r²SCAN predicts that an H atom (neighbours Ga at 1.64 Å (which has 3 O), Zn at 1.86 Å (2 O); nearest O at 2.53 and 2.73 Å) at an O vacancy holding one H (charge -1; as H on metal; the missing O was bonded to 1 In, 2 Ga and 1 Zn; nearest metals Zn at 1.8 Å, Ga at 2.2 Å, Ga at 2.4 Å, In at 2.5 Å and Ga at 2.9 Å) in amorphous form of InGaZnO$_4$ (remark: such values missed their lab check, which had only other elements; a learned potential made the glass; it may ionize in a larger cell; metals trap two of the electrons, and in HSE06 such forms are almost never as stable as charge +1; includes a lasting rearrangement of the glass) has a quadrupole coupling C_Q of ²H of 0.051 MHz and a field-gradient asymmetry η of 0.34.